Computed values

According to DFT-PBEsol, CoNiSi2 [P21, monoclinic] has a smallest interatomic separation of 2.299 Å.